## RhTaO4 (Cmm2)
DFT-r2SCAN results
bulk modulus: 251 GPa

## CoPd2Pt2 (P2/m)
DFT-r2SCAN results
bulk modulus: 210 GPa

## La2Y3Ni10Rh2 (Imm2)
DFT-PBEsol results
bulk modulus: 126 GPa

## Ti7Al13 (P4/mmm)
DFT-r2SCAN results
bulk modulus: 115 GPa

## LaPd3O4 (Pm-3n)
DFT-r2SCAN results
bulk modulus: 182 GPa

## barium monotelluride (Pm-3m)
r2SCAN+rVV10 results
bulk modulus: 37 GPa
measured: bulk modulus = 27.5 GPa (8-coordinate, high-pressure phase)

## Ti2Cu12O (P-3)
DFT-r2SCAN results
bulk modulus: 165 GPa

## KCoGa2 (Cmme)
DFT-r2SCAN results
bulk modulus: 19 GPa